Calculated properties

According to DFT-PBE, a (110)-oriented surface of cubic hafnium(IV) silicate (HfSiO₄) (F4̄3m) (5.9-Å-thick slab) has a surface energy γ of 0.50 J m⁻².

According to PET-OMAD-S (machine-learned potential), the (11-20) surface of MoSi3C4 (P3m1) (6.2 Å film) has a surface energy γ of 2.36 J m⁻².

Measurements on the (110) surface of GaAs (F-43m) find a surface energy of 0.87 J/m² ((110) face, fracture energy, fracture experiments). According to Tersoff (force field), a (110)-oriented surface of cubic gallium monoarsenide (10.0-Å-thick slab) has a surface energy γ of 0.92 J m⁻².

In experiments on the (110) surface of ZnTe (F-43m), the surface energy is 0.56 J/m² ((110) face, fracture energy, fracture experiments). At the bond-order (force field) level, a (110)-oriented surface of cubic zinc telluride (8.7-Å-thick slab) shows a surface energy γ of 0.74 J m⁻².

Experiment gives Ta (Im-3m) a mean surface energy of 2.5 J/m² (at the melting point). According to DFT-PBE, a (110)-oriented surface of body-centered cubic elemental tantalum (16.4-Å-thick slab) has a surface energy γ of 2.31 J m⁻².

According to DFT-PBE, a (100)-oriented surface of tetragonal LaCu₂Ge₂ (I4/mmm) (8.5-Å-thick slab) has a surface energy γ of 1.28 J m⁻².

According to DFT-r2SCAN, the (001) surface of RuIn3 (P42/mnm) (10.8 Å film) has a surface energy γ of 1.44 J m⁻².

According to DFT-PBE, the (001) surface of NaPF6 (Fm-3m) (11.7 Å film) (remark: doubtful: it includes the strain energy of another functional's geometry) has a surface energy γ of 0.21 J m⁻².

According to PET-MAD-S 1.6 (machine-learned potential), a (112̄0)-oriented surface of trigonal dititanium carbide (R3̄m) (4.6-Å-thick slab) has a surface energy γ of 3.17 J m⁻².

At the PBE+D3(BJ) level, a (110)-oriented surface of rock-salt barium monosulfide (Fm3̄m) (11.4-Å-thick slab) (remark: doubtful: it includes the strain energy of another functional's geometry) shows a surface energy γ of 0.87 J m⁻².

As measured, TiO2 (rutile, P42/mnm) has a mean surface energy of 2.2 J/m² (calorimetry). According to Buckingham (force field), a (010)-oriented surface of orthorhombic titanium(IV) oxide (TiO₂) (Pnma) (3.8-Å-thick slab) (remark: doubtful) has a surface energy γ of 0.83 J m⁻².

At the DFT-r2SCAN level, a (112̄0)-oriented surface of TiP-type zirconium monoarsenide (3.8-Å-thick slab) (remark: doubtful: it includes the strain energy of another functional's geometry) shows a surface energy γ of 1.15 J m⁻².

At the DFT-PBEsol level, a (100)-oriented surface of tetragonal AuCuAl₄ (I422) (12.3-Å-thick slab) shows a surface energy γ of 1.29 J m⁻².

According to DFT-PBE, a (001)-oriented surface of orthorhombic W₂MoSi₆ (Immm) (14.5-Å-thick slab) has a surface energy γ of 2.69 J m⁻².

According to Stillinger-Weber (force field), the (11-20) surface of CdZnTe2 (R3m) (9.0 Å film) has a surface energy γ of 0.63 J m⁻².

At the AM05 level, a (112̄0)-oriented surface of rhombohedral In₂Ga₂AlAs₅ (R3m) (8.3-Å-thick slab) (remark: doubtful: it includes the strain energy of another functional's geometry) shows a surface energy γ of 0.55 J m⁻².